DFT results

originally adsorbate-free (101) facet of anatase TiO2 after an uptake of 3.4 HCl per nm², reaction HCl(g) → HCl(surface, split or whole), 1.16 nm² cell
functional: HSE06//r2SCAN+rVV10
remark: not checked against measurements
cumulative average reaction energy up to this coverage, starting from zero: -0.94 eV
ΔEr averaged over the coverage interval starting at 2.6 nm⁻² and ending at this coverage: -0.96 eV

fcc Cu(100) with an ordered adlayer of one O atom per primitive surface cell, primitive surface cell
functional: DFT-r2SCAN
remark: the layer's order was imposed
avg. Cu-O bond length, deposit–substrate: 1.85 Å